Simulation summary

With hybrid DFT (HSE06), we obtain for a Hf dopant on an Al site next to a Hf dopant on an Al site in corundum (Al$_2$O$_3$) (charge +1, spin 1/2, about D3 symmetry, nucleus: O with 2 Al at 1.87 Å and 2 Hf at 2.15 Å, 2.15 Å from the atom with the most spin, mean of 3 alike) an isotropic hyperfine parameter a for ¹⁷O of -10.3 MHz, a ¹⁷O dipolar hyperfine coupling T (A∥ = a$_{iso}$ + 2T) of -5.32 MHz, a nuclear quadrupole coupling constant of ¹⁷O of -2.83 MHz, an asymmetry parameter of the electric-field-gradient (EFG) tensor of 0.69, a ∫(ρ↑ − ρ↓) dV over the atom's Voronoi cell of 0.055 electrons and a local s-channel spin population (PAW-sphere projection) of 0.001 electrons. Calculations on Ba on Hf's site next to interstitial Li in monoclinic HfO2 (P21/c) (charge 0, spin 1/2, about C1 symmetry, nucleus: O with 1 Li at 1.96 Å, 2 Hf at 2.00 to 2.09 Å, 1 O at 2.06 Å and 1 Ba at 2.51 Å, 2.06 Å from the atom with the most spin) with r²SCAN on HSE06 geometries (remark: this charge is never the stable one; in a test radical the isotropic part was over 25% off the all-electron value) yield an isotropic hyperfine parameter a for ¹⁷O of -83.2 MHz and a ¹⁷O dipolar hyperfine coupling T (A∥ = a$_{iso}$ + 2T) of -60.7 MHz.